Simulation summary

Calculations on the tetragonal SrCu₂Si₂(102) surface in I4/mmm with PBEsol yield a work function of 3.26 eV.